| compound | functional | remark | result |
|---|---|---|---|
| P6<sub>3</sub>/mmc PtSb(10-11)/Pn-3m SiC<sub>2</sub>N<sub>4</sub>(100) stack | r2SCAN+rVV10 | - | shortest film–substrate distance 1.99 Å; interfacial dipole -1.68 eV |
| amorphous SiO2/largely crystalline HfO2 with an oxide layer of 75% Eu and 25% Ga | r2SCAN with HSE06's opening | a learned potential made the glass; 4f levels left out | theoretical VBM-to-CBM gap of the slab 4.919 eV |
| P6<sub>3</sub>/mmc Hf(0001)/I-4 ZnGa<sub>2</sub>Se<sub>4</sub>(100) stack | r2SCAN+rVV10 | - | shortest film–substrate distance 2.58 Å; interfacial dipole -0.88 eV |
| largely disordered Lu3W on amorphous HfSiO4 with 7 O/nm² between them | r²SCAN | a learned potential made the glass; this method failed its lab check | effective work function 3.593 eV |
| LaRu<sub>2</sub>/ZnS(110) contact | r2SCAN with HSE06 band edges | this method failed its lab check | E<sub>c</sub> − E<sub>F</sub> at the interface 0.95 eV; E<sub>F</sub> − E<sub>v</sub> at the interface 2.41 eV |
| R-3m Ca<sub>2</sub>AsI(0001)/P6<sub>3</sub>/mmc SrCuAs(11-20) stack | r2SCAN+rVV10 | - | work of separation 0.46 J/m^2; shortest film–substrate distance 2.76 Å; interfacial dipole -0.10 eV |
| PdPb<sub>2</sub>/ZnO(0001) contact | r²SCAN | - | specific interfacial energy 1.03 J/m^2 |
| TaNi2Ga on F-terminated diamond(110) | r2SCAN with HSE06 band edges | this method failed its lab check | E<sub>c</sub> − E<sub>F</sub> at the interface 0.68 eV; E<sub>F</sub> − E<sub>v</sub> at the interface 4.62 eV |